First-principles data

one Pt atom adsorbed on the Ag(111) slab with an applied equibiaxial tensile strain of 1.5% by transition-state theory on r²SCAN+rVV10 (remark: not checked against measurements; only a scale, as the barrier is under 3 kT) → rate per path of hopping in the easiest direction (25 °C) 1.9e+11 s⁻¹, rate per path of hopping in the easiest direction (100 °C) 3e+11 s⁻¹, rate per path of hopping in the easiest direction (250 °C) 5.1e+11 s⁻¹, rate per path of hopping in the easiest direction (400 °C) 6.9e+11 s⁻¹
a single Os adatom on Au(111) by transition-state theory on r²SCAN+rVV10 (remark: this method missed its lab check on barriers; only a scale, as the barrier is under 3 kT) → rate per path of hopping in the easiest direction (250 °C) 1.2e+11 s⁻¹, rate per path of hopping in the easiest direction (400 °C) 2.2e+11 s⁻¹
a single Cu adatom on V(110) by transition-state theory on PBEsol (remark: the same calculation in r2SCAN+rVV10 missed its lab check on barriers) → rate per path of hopping in the easiest direction (25 °C) 4.1e+08 s⁻¹, rate per path of hopping in the easiest direction (100 °C) 2.1e+09 s⁻¹, rate per path of hopping in the easiest direction (250 °C) 1.4e+10 s⁻¹, rate per path of hopping in the easiest direction (400 °C) 4e+10 s⁻¹
Sb/TaC(100) (single adatom, bare surface) by transition-state theory on RPBE with r²SCAN+rVV10's prefactor (remark: the same calculation in r2SCAN+rVV10 missed its lab check on barriers) → rate per path of hopping in the easiest direction (25 °C) 0.0083 s⁻¹, rate per path of hopping in the easiest direction (100 °C) 5.7 s⁻¹, rate per path of hopping in the easiest direction (250 °C) 9600 s⁻¹, rate per path of hopping in the easiest direction (400 °C) 590000 s⁻¹
single Au adatom on the Ru(10-10) surface by transition-state theory on PBEsol (remark: the same calculation in r2SCAN+rVV10 missed its lab check on barriers) → rate per path of hopping in the easiest direction (25 °C) 2.5e+08 s⁻¹, rate per path of hopping in the easiest direction (100 °C) 1.7e+09 s⁻¹, rate per path of hopping in the easiest direction (250 °C) 1.5e+10 s⁻¹, rate per path of hopping in the easiest direction (400 °C) 4.9e+10 s⁻¹